Ni(CH₂CHCH₂)₂ adsorbate on the silicon-terminated (111) face of NiSi₂ already covered by 15.6 additional silicon atoms per square nanometer, slab area 1.15 × 10⁻¹⁴ cm² per cell
functional: rev-vdW-DF2
minimum adsorbate–surface Ni–Si distance: 2.25 Å
minimum adsorbate–surface C–Si distance: 1.93 Å
longest Ni–C bond in the adsorbed species: 2.22 Å
longest C-C bond length in the adsorbate: 1.51 Å